Calculated properties

Task: estimate the RPBE on r²SCAN geometries result for Nb on Al's site in Al3Sc [Pm-3m] (remark: not checked against measurements).
Answer: Nb impurity formation energy, referenced to bulk Nb and bulk Al 0.88 eV

Task: estimate the RPBE on r²SCAN geometries result for Fe on Al's site in CuAl2 [I4/mcm] (remark: not checked against measurements).
Answer: Fe impurity formation energy, referenced to bulk Fe and bulk Al 0.82 eV

Task: estimate the PBE0-D3(BJ) on r²SCAN+rVV10 geometries result for one HF molecule in compacted amorphous SiO2 (min.-energy site, 1 cell, d(center–nearest atom) = 2.53 Å in pristine glass, min. contact d(H···O) = 1.63 Å) (remark: not checked against measurements; the glass is a bond-switching model).
Answer: incorporation energy relative to the isolated gas species (negative if bound) -0.29 eV

Q: What does rev-vdW-DF2 on r²SCAN+rVV10 geometries give for one H2O molecule in amorphous SiO2 with one OH group to six Si (modelled as Si36O75H6) (at one cell's lowest site, centred 2.35 Å from the nearest atom of the undisturbed glass, closest contact O to H 1.59 Å) (remark: not checked against measurements; the glass is a bond-switching model)?
A: The incorporation energy relative to the isolated gas species (negative if bound) is -0.73 eV.

Q: What does r2SCAN give for B at a vacancy trap on the Ti sublattice of TiSi2 [Fddd, #70] (B neighbouring 4 Si and 2 Ti, vacancy creation included, B from B2H6 precursor giving off H2, Ti removed to its elemental phase) (remark: not checked against measurements)?
A: The solution energy without ZPE correction is 4.58 eV and the ZPE-corrected solution energy is 4.25 eV.

Task: estimate the optB86b-vdW on r²SCAN geometries result for interstitial Si in Ta [P42/mnm] (remark: not checked against measurements).
Answer: solution energy of Si relative to bulk Si 1.13 eV

Q: What does optB86b-vdW on r²SCAN geometries give for a Ti interstitial defect (Ti_{i}) in Ta2N [P-31m, #162] (remark: not checked against measurements; a lower, disordered structure isn't counted)?
A: The solution energy of Ti relative to bulk Ti is 6.75 eV.

Q: What does PBEsol on r²SCAN geometries give for an Co atom dissolved interstitially in amorphous HfSiO4 (defect charge +3, E_F at mid-gap, mean over cells (lowest-energy site in each)) (remark: not checked against measurements; a learned potential made the glass; an electronic state is unsure)?
A: The solution energy relative to bulk Co is 3.90 eV and the formation energy with μ_Co set to the energy of an isolated Co atom is -1.92 eV.

Q: What does PBE0-D3(BJ) on r²SCAN+rVV10 geometries give for one HCl molecule in CH2-bridged OSG (SiCOH) with CH2 at 25% of the bridging sites (modeled as Si32C16O48H32) (min.-energy site, 1 cell, d(center–nearest atom) = 2.99 Å in pristine glass, min. contact d(H···O) = 1.77 Å) (remark: not checked against measurements; the glass is a bond-switching model)?
A: The incorporation energy relative to the isolated gas species (negative if bound) is -0.53 eV.

Q: What does r2SCAN give for Br trapped at a vacancy in Ru [P63/mmc] (Br next to 12 Ru, including the vacancy's formation, Br taken from HBr with release of H2) (remark: not checked against measurements)?
A: The solution energy without ZPE correction is 4.61 eV and the ZPE-corrected solution energy is 4.60 eV.

Q: What does r2SCAN give for an extra Na atom in amorphous Ti42C17N41 (relaxed from the largest voids, mean over sites) (remark: not checked against measurements; a learned potential made the glass)?
A: The solution energy relative to bulk Na is -0.23 eV.

Q: What does RPBE on r²SCAN geometries give for a Li-for-W substitution (Li_{W}) in WSi2 [I4/mmm, #139] (chemical potentials bounded by the elemental phases or spontaneous vacancy formation, competing compounds not considered) (remark: not checked against measurements; may not be converged with the cell's size)?
A: The Li impurity formation energy in the W-rich limit, referenced to bulk Li is 2.00 eV and the Li impurity formation energy in the Si-rich limit, referenced to bulk Li is 1.09 eV.

Task: estimate the r²SCAN+rVV10 result for one Ar atom in glassy Al3O3N (min.-energy site, 1 cell, d(center–nearest atom) = 2.14 Å in pristine glass, min. contact d(Ar···O) = 2.50 Å) (remark: not checked against measurements; a learned potential made the glass).
Answer: incorporation energy relative to the isolated gas species (negative if bound) 1.94 eV and zero-point correction to the dissolution energy 0.03 eV

Q: What does PBE0-D3(BJ) on r²SCAN+rVV10 geometries give for one NH3 molecule in Si22C22O33H66 model of organosilicate glass (SiCOH) with a methyl-to-silicon ratio of 1 (lowest-energy site in one cell, centered 2.28 Å from the nearest atom of the pristine glass, shortest H–H contact 2.31 Å) (remark: not checked against measurements; the glass is a bond-switching model)?
A: The incorporation energy relative to the isolated gas species (negative if bound) is -0.39 eV.

Task: estimate the r2SCAN result for Ru on Si's site in MoSi2 [I4/mmm] (remark: not checked against measurements; may not be converged with the cell's size).
Answer: Ru impurity formation energy, referenced to bulk Ru and bulk Si 3.55 eV

Task: estimate the r²SCAN+rVV10 on rescaled r²SCAN geometries result for O at a vacancy trap on the Pt sublattice of Al2Pt [Fm-3m, #225] (oxygen absorbed from gaseous O2 at a site bordered by 3 Al, counting the cost of creating the vacancy by moving one Pt to its elemental phase) (remark: not checked against measurements).
Answer: solution energy without ZPE correction -0.35 eV and solution energy including r2SCAN zero-point energy -0.34 eV